Calculated properties

InAlP₂ in Cm, neutral antisite P on the In sublattice (site 1 of 3), 36-atom simulation cell, with respect to the elemental phases; PBEsol; formation energy E_f 2.0 eV
Ni2InSn in Pmm2, neutral Sn-on-In antisite (next to 1 In, 6 Ni and 2 Sn), 24-atom cell, from the pure elements; HSE06 (remark: doubtful: it includes the strain energy of another functional's geometry); formation energy E_f -0.1 eV
In2PSb in P-3m1, neutral Sb vacancy (site 1 of 2), 36-atom cell, from the pure elements; HSE06 (remark: doubtful: it includes the strain energy of another functional's geometry); formation energy E_f 0.1 eV
RuPt₁₄Pd in P4/mmm, neutral vacant Pt site (site 5 of 5), 32-atom simulation cell, with respect to the elemental phases; PET-MAD-S 1.6 (machine-learned potential); formation energy E_f 0.9 eV
Ag3SbSe3 in R-3, neutral Sb vacancy, 28-atom cell, from the pure elements; PET-OMat-S (machine-learned potential); formation energy E_f 1.4 eV
FePd₃ in I4/mmm, neutral vacant Pd site (site 1 of 3), palladium-rich, 32 atoms/cell; MACE-MPA-0 (machine-learned potential); formation energy E_f 1.4 eV
TaNb₁₄Sn in P4/mmm, neutral vacant Nb site (site 1 of 5), 32-atom simulation cell, with respect to the elemental phases; PBEsol; formation energy E_f 2.8 eV
YCoBN in P4/nmm, neutral Y self-interstitial, 32-atom simulation cell, with respect to the elemental phases; AM05 (remark: doubtful: it includes the strain energy of another functional's geometry); formation energy E_f 7.9 eV
Al₃BP₂As₂ in Pmm2, neutral antisite P on the B sublattice, 72-atom simulation cell, with respect to the elemental phases; r²SCAN (remark: doubtful); formation energy E_f 0.3 eV
BaZnS₂O₈ in P-3, neutral vacant O site (4-fold site), 36-atom simulation cell, with respect to the elemental phases; PBEsol; formation energy E_f 3.0 eV
HfRe₃S₄Te₄ in R3m, neutral Hf self-interstitial, 24-atom simulation cell, with respect to the elemental phases; PBEsol; formation energy E_f 0.1 eV
SrB₂MnO₆ in R-3, neutral vacant O site, 40-atom simulation cell, with respect to the elemental phases; HSE06; formation energy E_f 1.3 eV
Zn₇S₆Se in R3m, neutral vacant S site (site 4 of 6), 42-atom simulation cell, with respect to the elemental phases; r²SCAN; formation energy E_f 4.1 eV
Hf₃S₂SeTe₃ in Cm, neutral vacant Te site (site 3 of 3), 27-atom simulation cell, with respect to the elemental phases; PET-OMAD-S (machine-learned potential) (remark: doubtful: it includes the strain energy of another functional's geometry); formation energy E_f 2.6 eV
Si₅C in P-3m1, neutral vacant Si site (site 2 of 5), silicon-rich, 36 atoms/cell; r²SCAN; formation energy E_f 2.4 eV
Rh₅PtAl₆ in Cmmm, neutral vacant Al site (next to 6 Al, 1 Pt and 7 Rh), 36-atom simulation cell, with respect to the elemental phases; SG4 (remark: doubtful: it includes the strain energy of another functional's geometry); formation energy E_f 2.6 eV